Calculated properties

optB86b-vdW run on tetragonal Hf₃Pd₂Zn in P4mm (remark: doubtful: it includes the strain energy of another functional's geometry) finished: energy of formation = -0.5 eV per atom
PBEsol run on tetragonal ordered Ga₀.₅Al₀.₅P in P4̄m2, -1.6% isotropic strain within the (110) plane finished: energy relative to the unstrained cell = 4.600 meV/atom, mean in-plane stress, positive in tension = -2.245 GPa
r²SCAN run on orthorhombic ordered Ga₀.₆In₀.₄As₀.₈Sb₀.₂ in Imm2 finished: volume = 26 Å³ per atom
TASK run on cubic BaSrPb in F4̄3m finished: calculated smallest direct gap = 1.018 eV